formula, system, theory, remark, result
amorphous phase of InGaZnO₄ (270 K/ps quench), "Ga atom (bonded to 4 O; 2.89 Å from the defect) at an O vacancy (charge +2; the missing O was bonded to 1 In, 1 Ga and 1 Zn; nearest metals In at 2.6 Å, Zn at 2.7 Å, Zn at 2.8 Å, Ga at 2.9 Å and In at 3.1 Å)", DFT (r2SCAN), such values missed their lab check; a learned potential made the glass; includes a lasting rearrangement of the glass, quadrupole coupling C_Q of ⁷¹Ga 17.7 MHz; field-gradient asymmetry η 0.56
amorphous In-Ga oxide (In:Ga = 1:2), "Ga atom (bonded to 4 O; 3.71 Å from the defect) at interstitial H (charge -1; as H on metal; nearest metals In at 1.8 Å, Ga at 1.9 Å, Ga at 3.2 Å, In at 3.3 Å and Ga at 3.7 Å)", LAK on r2SCAN geometries, such values missed their lab check; a learned potential made the glass; usually not the lowest form at this charge, quadrupole coupling C_Q of ⁷¹Ga 20.8 MHz
a-InGaZnO (In:Ga:Zn = 2:1:1), "Ga atom (bonded to 4 O; 3.75 Å from the defect) at an O vacancy (charge +2; the missing O was bonded to 3 In and 1 Zn; nearest metals In at 2.2 Å, In at 2.2 Å, In at 2.4 Å, Zn at 2.9 Å and In at 3.6 Å)", HSE06 on r2SCAN geometries, such values missed their lab check; a learned potential made the glass; includes a lasting rearrangement of the glass, quadrupole coupling C_Q of ⁷¹Ga -9.2 MHz
a-GaZnO (Ga:Zn = 5:1), "Ga atom (bonded to 5 O; 3.57 Å from the defect) at an O vacancy holding one H (charge -1; as H on metal; the missing O was bonded to 3 Ga; nearest metals Ga at 1.5 Å, Ga at 1.7 Å, Ga at 1.9 Å, Ga at 3.3 Å and Ga at 3.5 Å)", DFT (r2SCAN), "such values missed their lab check; a learned potential made the glass; metals trap two of the electrons, and in HSE06 such forms are almost never as stable as charge +1", quadrupole coupling C_Q of ⁷¹Ga -22.2 MHz; field-gradient asymmetry η 0.17
a-InGaZnO (In:Ga:Zn = 1:3:2), "Ga atom (with a share of the trapped electrons; neighbours O at 1.88, 1.89 and 1.90 Å; nearest metal Ga at 2.48 Å; 1.66 Å from the defect) at an O vacancy holding one H (charge -1; as H on metal; the missing O was bonded to 1 In and 2 Ga; nearest metals Ga at 1.5 Å, Ga at 1.7 Å, In at 2.7 Å, Zn at 3.1 Å and In at 3.5 Å)", LAK on r2SCAN geometries, "such values missed their lab check; a learned potential made the glass; metals trap two of the electrons, and in HSE06 such forms are almost never as stable as charge +1", quadrupole coupling C_Q of ⁷¹Ga -21.3 MHz; field-gradient asymmetry η 0.26
a-InGaO (In:Ga = 1:5), "Ga atom (bonded to 6 O at 1.91 to 2.24 Å), defect-free, quenched sample 2", HSE06 on r2SCAN geometries, such values missed their lab check; a learned potential made the glass, quadrupole coupling C_Q of ⁷¹Ga -12.0 MHz
a-GaZnO (Ga:Zn = 2:1), "Ga atom (bonded to 4 O at 1.82 to 1.86 Å) (the higher in coupling of 2 such), defect-free, quenched sample 1", r2SCAN with semicore states, such values missed their lab check; a learned potential made the glass, quadrupole coupling C_Q of ⁷¹Ga 15.0 MHz
a-InGaZnO (In:Ga:Zn = 2:2:1), "Ga atom (bonded to 5 O; 3.80 Å from the defect) at interstitial H (charge -1; as H on metal; nearest metals Ga at 1.7 Å, Zn at 1.7 Å, In at 3.0 Å, Ga at 3.0 Å and In at 3.2 Å)", HSE06 on r2SCAN geometries, such values missed their lab check; a learned potential made the glass; usually not the lowest form at this charge; includes a lasting rearrangement of the glass, quadrupole coupling C_Q of ⁷¹Ga -10.7 MHz
a-InGaZnO (In:Ga:Zn = 1:1:4), "Ga atom (neighbours O at 1.83, 1.86, 1.87 and 1.90 Å; nearest metal In at 3.08 Å; 2.41 Å from the defect) at interstitial H (charge +1; as a hydroxyl; nearest metals Ga at 2.4 Å, Zn at 2.6 Å, In at 2.6 Å, Ga at 3.1 Å and Ga at 3.5 Å)", DFT (r2SCAN), "such values missed their lab check; a learned potential made the glass; the sign means little, as η is near 1", quadrupole coupling C_Q of ⁷¹Ga -15.8 MHz; field-gradient asymmetry η 0.96
a-InGaZnO (In:Ga:Zn = 1:1:2), "Ga atom (bonded to 5 O at 1.87 to 2.15 Å), defect-free, quenched sample 4", HSE06 on r2SCAN geometries, such values missed their lab check; a learned potential made the glass, quadrupole coupling C_Q of ⁷¹Ga -12.7 MHz
a-InGaZnO (In:Ga:Zn = 1:2:1), "Ga atom (neighbours O at 1.81, 1.86 and 1.88 Å; H at 1.58 Å; nearest metal In at 3.04 Å; 1.58 Å from the defect) at an O vacancy holding one H (charge -1; as H on metal; the missing O was bonded to 1 In and 2 Ga; nearest metals Ga at 1.9 Å, In at 2.5 Å, Ga at 2.7 Å, In at 3.0 Å and In at 3.6 Å)", HSE06 on r2SCAN geometries, "such values missed their lab check; a learned potential made the glass; metals trap two of the electrons, and in HSE06 such forms are almost never as stable as charge +1; includes a lasting rearrangement of the glass", quadrupole coupling C_Q of ⁷¹Ga 23.5 MHz; field-gradient asymmetry η 0.57
a-Ga₂O₃, "Ga atom (bonded to 4 O; to 5 O without the defect; 3.34 Å from the defect) at an O vacancy (charge 0; the missing O was bonded to 3 Ga; nearest metals Ga at 1.3 Å, Ga at 1.7 Å, Ga at 3.0 Å, Ga at 3.2 Å and Ga at 3.3 Å)", LAK on r2SCAN geometries, such values missed their lab check; a learned potential made the glass; includes a lasting rearrangement of the glass, quadrupole coupling C_Q of ⁷¹Ga -15.3 MHz